{"compound": "MnCoPtPd", "space_group": "Pmm2", "system": "under uniaxial strain of -0.5% in the [100] direction", "method": "DFT-PBE", "longest distance from Mn to its first shell of neighbours [Å]": 2.785, "mean transverse strain [%]": 0.133}
{"compound": "Ca3Mn2O7", "space_group": "Cmcm", "system": "biaxially strained by -1.2% in the (001) plane", "method": "DFT-PBEsol", "longest distance from Mn to its first shell of neighbours [Å]": 1.891, "strain normal to the (001) plane [%]": 0.884}